DFT results

formula	symmetry	method	calculated band gap [eV]
SrPbGeO5	C2/c	hybrid DFT (HSE06)	2.8